Calculations on TaHfVTe$_6$ [R3] with SevenNet-l3i5 (machine-learned potential) (remark: doubtful: it includes the strain energy of another functional's geometry) yield a ΔH$_f$ of -0.5 eV atom⁻¹. Calculations on CoPtMo [P2$_1$/m] with LDA (remark: doubtful: it includes the strain energy of another functional's geometry) yield a ΔH$_f$ of -0.2 eV atom⁻¹.